Calculated properties

Within CHGNet 0.3.0+D3(BJ) (machine-learned potential), tetragonal HfO$_2$ (ε$_{biax}$ = -1% in the (110) plane) is found to have a strain energy E$_s$ of 1.778 meV/atom and a half-trace of the in-plane stress tensor (compression negative) of -2.878 GPa.

PbSiGe$_6$ (space group Amm2, No. 38) ([010] axis strained uniaxially by -1.6%) was studied in PBEsol+D3, where its strain energy E$_s$ equals 1.897 meV/atom and its uniaxial tensile stress (negative in compression) equals -1.640 GPa.

Li$_2$TaNbO$_6$ (space group R-3, No. 148) (ε$_{biax}$ = +3% in the (0001) plane) was studied in DFT-PBEsol, where its strain energy E$_s$ equals 13.15 meV/atom and its half-trace of the in-plane stress tensor (compression negative) equals 6.719 GPa.

Within PET-OMat-S (machine-learned potential), NaLiO8Cl2 (space group Amm2) (-1.2% biaxial strain in the (100) plane) is found to have a strain energy E$_s$ of 0.540 meV/atom and a half-trace of the in-plane stress tensor (compression negative) of -0.570 GPa.

Cs$_2$PNO$_6$ (space group Pm, No. 6) (ε$_{biax}$ = +1% in the (100) plane) was studied in PET-MAD-S 1.6 (machine-learned potential) (remark: doubtful: it relaxed to a cell whose proportions differ from the given one's by over 8%), where its strain energy E$_s$ equals 0.169 meV/atom and its half-trace of the in-plane stress tensor (compression negative) equals 0.121 GPa.

Within revPBE, InGaNAs (space group R3m, No. 160) (ε$_{biax}$ = +2% in the (11-20) plane) (remark: doubtful) is found to have a strain energy E$_s$ of 3.940 meV/atom.

BaSrZr$_2$O$_6$ (space group Amm2, No. 38) (ε$_{biax}$ = +1% in the (001) plane) was studied in MACE-MPA-0 (machine-learned potential), where its strain energy E$_s$ equals 2.584 meV/atom and its half-trace of the in-plane stress tensor (compression negative) equals 2.695 GPa.

Within PET-OMAD-S (machine-learned potential), Pb$_5$Sn$_2$S$_5$Se$_2$ (space group R3m, No. 160) (ε$_{biax}$ = +1.5% in the (10-10) plane) is found to have a strain energy E$_s$ of 2.385 meV/atom and a half-trace of the in-plane stress tensor (compression negative) of 0.987 GPa.

A 2D sheet of In$_5$GaSe$_6$ (biaxial strain ε$_∥$ = -1.5%) was studied in SevenNet-0 (machine-learned potential), where its strain energy E$_s$ equals 3.297 meV/atom and its average in-plane stress (tensile positive) equals -1.039 N/m.

Cu3Au-type PdCu$_3$ ((001)-plane biaxial strain: +2%, cell clamped out of plane) was studied in PET-OMat-S (machine-learned potential), where its strain energy E$_s$ equals 9.896 meV/atom and its half-trace of the in-plane stress tensor (compression negative) equals 5.810 GPa.

BaSrF$_4$ (space group P4/mmm, No. 123) ((100)-plane biaxial strain: +2%, cell clamped out of plane) was studied in DFT-PBE, where its strain energy E$_s$ equals 6.047 meV/atom and its half-trace of the in-plane stress tensor (compression negative) equals 2.470 GPa.

BaSrNbTiO$_6$ (space group P4mm, No. 99) ((001)-plane biaxial strain: +2.4%, cell clamped out of plane) was studied in SevenNet-0 (machine-learned potential), where its strain energy E$_s$ equals 17.03 meV/atom and its half-trace of the in-plane stress tensor (compression negative) equals 8.051 GPa.

Within PET-MAD-S 1.6 (machine-learned potential), Sr$_4$Bi$_3$ (space group I-43d, No. 220) ([111] axis strained uniaxially by +2.4%) is found to have a strain energy E$_s$ of 1.775 meV/atom and a uniaxial tensile stress (negative in compression) of 0.656 GPa.

Within DFT-PBEsol, Li$_8$WO$_6$ (space group R-3, No. 148) (ε$_{biax}$ = -3% in the (0001) plane) is found to have a strain energy E$_s$ of 11.73 meV/atom and a half-trace of the in-plane stress tensor (compression negative) of -7.364 GPa.

Within DFT (LDA), HfSSe (space group P3m1, No. 156) ([1-100]–[11-20] shear strain: +4.5%) is found to have a strain energy E$_s$ of 7.950 meV/atom and a σ$_{shear}$ of 2.574 GPa.

Within GFN1-xTB (tight binding), CuAu-ordered InGaP$_2$ ((001)-plane biaxial strain: +3%, cell clamped out of plane) is found to have a strain energy E$_s$ of 19.80 meV/atom and a half-trace of the in-plane stress tensor (compression negative) of 4.102 GPa.

Within PET-OMat-S+D3(BJ) (machine-learned potential), GeSi3C4 (space group P3m1) (+1.5% uniaxial strain along [0001], other dimensions held) is found to have a strain energy E$_s$ of 3.666 meV/atom and a uniaxial tensile stress (negative in compression) of 7.374 GPa.

Pb$_2$ZrTiO$_6$ (space group Pmm2, No. 25) ([100] axis strained uniaxially by +1.5%) was studied in SevenNet-0 (machine-learned potential), where its strain energy E$_s$ equals 1.123 meV/atom and its uniaxial tensile stress (negative in compression) equals 1.696 GPa.

ZnSnN$_2$ (space group P-6m2, No. 187) ([1-100] axis strained uniaxially by -1%) was studied in DFT-PBEsol, where its strain energy E$_s$ equals 0.548 meV/atom and its uniaxial tensile stress (negative in compression) equals -1.300 GPa.

Within PET-OMat-S (machine-learned potential), BaMoP$_2$O$_8$ (space group C2/m, No. 12) (ε$_{biax}$ = -1% in the (001) plane) is found to have a strain energy E$_s$ of 1.163 meV/atom and a half-trace of the in-plane stress tensor (compression negative) of -1.285 GPa.

Within PBE+D3(BJ), H2CdO2 (space group P-3m1) (-1% uniaxial strain along [0001]) is found to have a strain energy E$_s$ of 0.275 meV/atom and a uniaxial tensile stress (negative in compression) of -0.500 GPa.

LaAg2In (space group Fm-3m) (+1.5% biaxial strain in the (110) plane) was studied in MACE-MPA-0 (machine-learned potential), where its strain energy E$_s$ equals 2.344 meV/atom and its half-trace of the in-plane stress tensor (compression negative) equals 1.009 GPa.

Ge$_2$BiSbTe$_5$ (space group R3m, No. 160) ([11-20]–[0001] shear strain: +4.5%) was studied in rev-vdW-DF2, where its strain energy E$_s$ equals 2.332 meV/atom and its σ$_{shear}$ equals 0.456 GPa.

Within DFT (LDA), SnGeSe$_4$ (space group P2/m, No. 10) (ε = +2% along [001], all other strain components zero) is found to have a strain energy E$_s$ of 3.350 meV/atom and a uniaxial tensile stress (negative in compression) of 2.251 GPa.

Within PET-OMat-S (machine-learned potential), moganite (SiO$_2$) (space group C2/c, No. 15) ([001] axis strained uniaxially by +1%) is found to have a strain energy E$_s$ of 0.349 meV/atom and a uniaxial tensile stress (negative in compression) of 0.833 GPa.

Within DFT-PBEsol, In2Ga2As3Sb (space group Cm) (-4.5% biaxial strain in the (001) plane, other dimensions held) is found to have a strain energy E$_s$ of 49.93 meV/atom and a half-trace of the in-plane stress tensor (compression negative) of -7.222 GPa.

MnPd$_2$ (space group Pnma, No. 62) (ε$_{biax}$ = +1% in the (001) plane) was studied in MACE-MPA-0 (machine-learned potential), where its strain energy E$_s$ equals 2.185 meV/atom and its half-trace of the in-plane stress tensor (compression negative) equals 2.241 GPa.

Within DFT-PBEsol, a sheet of W2MoS5Se (-0.5% uniaxial strain along a shortest lattice vector) is found to have a strain energy E$_s$ of 0.342 meV/atom and a uniaxial stress (tension positive) of -0.704 N/m.

Within MACE-MPA-0 (machine-learned potential), FeCoB (space group Pbcm, No. 57) ([001] axis strained uniaxially by +0.75%) is found to have a strain energy E$_s$ of 0.477 meV/atom and a uniaxial tensile stress (negative in compression) of 2.325 GPa.

tetragonal LaOBiS$_2$ ([110] axis strained uniaxially by -0.75%) was studied in PET-MAD-S 1.6+D3(BJ) (machine-learned potential), where its strain energy E$_s$ equals 0.612 meV/atom and its uniaxial tensile stress (negative in compression) equals -1.154 GPa.

Within PET-OMat-S (machine-learned potential), Hf$_2$Ti$_2$CrC$_5$ (space group R-3m, No. 166) (ε$_{biax}$ = +1% in the (0001) plane) is found to have a strain energy E$_s$ of 3.174 meV/atom and a half-trace of the in-plane stress tensor (compression negative) of 4.728 GPa.

trigonal Te (ε$_{biax}$ = +2% in the (0001) plane) was studied in DFT-PBEsol, where its strain energy E$_s$ equals 2.499 meV/atom and its half-trace of the in-plane stress tensor (compression negative) equals 0.742 GPa.